First-principles data

Compound & Space group & Case & Functional & Result \\
\hline
WZnAl$_2$ & I-4m2, No. 119 & neutral antisite Zn on the W sublattice ($\mathrm{Zn_{W}}$), supercell of 36 atoms & HSE06 hybrid DFT & density of states within about 0.4 eV of the Fermi level 0.147 states/eV per atom \\
ScPdGa$_5$ & P4/mmm, No. 123 & neutral Pd-site vacancy ($\mathrm{V_{Pd}}$), supercell of 28 atoms & DFT (PBEsol) & density of states within about 0.4 eV of the Fermi level 0.348 states/eV per atom \\
NbW6CN6 & P3m1 & - & vdW-DF-cx & density of states within about 0.4 eV of the Fermi level 0.428 states/eV per atom \\
ScTiCu$_4$Al$_2$ & P4/mmm, No. 123 & Hg dopant on an Al site ($\mathrm{Hg_{Al}}$) (14-fold site), site fraction 1/8 & DFT-LDA & density of states within about 0.4 eV of the Fermi level 0.355 states/eV per atom \\
MgPd$_2$As & Pnma, No. 62 & neutral antisite Mg on the As sublattice ($\mathrm{Mg_{As}}$), supercell of 32 atoms & MGGAC & density of states within about 0.4 eV of the Fermi level 0.333 states/eV per atom \\
NiPdPt6Ge4 & Pm & - & r²SCAN+rVV10 & density of states within about 0.4 eV of the Fermi level 0.246 states/eV per atom \\
Mo12PtGe3 & Pmmm & - & r²SCAN+rVV10+SOC & density of states within about 0.4 eV of the Fermi level 0.505 states/eV per atom \\
Ti2Ni2Sn & P42/mnm & - & HISS & density of states within about 0.4 eV of the Fermi level 0.312 states/eV per atom \\
SrPt$_2$B & P3$_2$12, No. 153 & - & DFT-LDA & density of states within about 0.4 eV of the Fermi level 0.356 states/eV per atom \\
Mg$_6$ZnGa & C2/m, No. 12 & neutral antisite Ga on the Zn sublattice ($\mathrm{Ga_{Zn}}$), supercell of 32 atoms & r2SCAN meta-GGA & density of states within about 0.4 eV of the Fermi level 0.369 states/eV per atom \\
Hf$_2$Zr$_2$CN$_3$ & R-3m, No. 166 & neutral antisite N on the C sublattice ($\mathrm{N_{C}}$), supercell of 32 atoms & DFT (PBEsol) & density of states within about 0.4 eV of the Fermi level 0.290 states/eV per atom \\
Hf$_4$BN$_3$ & Pm-3m, No. 221 & neutral N-site vacancy ($\mathrm{V_{N}}$), supercell of 32 atoms & HSE06 hybrid DFT & density of states within about 0.4 eV of the Fermi level 0.223 states/eV per atom \\
W$_2$RuB$_2$ & P4/mbm, No. 127 & neutral antisite Ru on the W sublattice ($\mathrm{Ru_{W}}$), supercell of 30 atoms & LAK & density of states within about 0.4 eV of the Fermi level 0.470 states/eV per atom \\
Mg6ZnIn2 & P-62m & - & r²SCAN+SOC & density of states within about 0.4 eV of the Fermi level 0.364 states/eV per atom \\
NbVW & Imma, No. 74 & - & DFT (PBEsol) & density of states within about 0.4 eV of the Fermi level 0.580 states/eV per atom \\
Co$_2$AuSn$_4$ & R-3m, No. 166 & - & DFT-LDA & density of states within about 0.4 eV of the Fermi level 0.602 states/eV per atom \\
Sc6P2As3Sb & C2/m & Sn substituting for P, 1 in 6 & r²SCAN+SOC & density of states within about 0.4 eV of the Fermi level 0.198 states/eV per atom \\
titanium(II) sulfide & P-6m2, No. 187 & Cl dopant on a S site ($\mathrm{Cl_{S}}$), site fraction 1/27 & MS-PBEl & density of states within about 0.4 eV of the Fermi level 0.272 states/eV per atom \\
Ta$_4$MoCr & P4/mmm, No. 123 & - & HSE06 hybrid DFT & density of states within about 0.4 eV of the Fermi level 0.847 states/eV per atom \\
Si$_8$CGe$_7$ & Cm, No. 8 & neutral H in an interstitial position ($\mathrm{H_{i}}$), supercell of 32 atoms & r2SCAN meta-GGA & density of states within about 0.4 eV of the Fermi level 0.093 states/eV per atom \\
CuGaGe & F-43m, No. 216 & Al dopant on a Ga site ($\mathrm{Al_{Ga}}$), site fraction 1/8 & HSE06 hybrid DFT & density of states within about 0.4 eV of the Fermi level 0.294 states/eV per atom \\
RhCo$_3$ & P6$_3$/mmc, No. 194 & - & DFT (PBEsol) & density of states within about 0.4 eV of the Fermi level 1.219 states/eV per atom; spin polarisation near the Fermi level -10.93 %; largest spin moment on one atom 1.708 μB \\
Nb$_2$B$_3$ & C2/c, No. 15 & Hf dopant on a Nb site ($\mathrm{Hf_{Nb}}$) (12-fold site), site fraction 1/20 & r²SCAN+SOC & density of states within about 0.4 eV of the Fermi level 0.270 states/eV per atom \\
LaPt$_3$Sn & P4mm, No. 99 & neutral Pt-site vacancy ($\mathrm{V_{Pt}}$) (10-fold site), supercell of 30 atoms & r2SCAN meta-GGA & density of states within about 0.4 eV of the Fermi level 0.427 states/eV per atom \\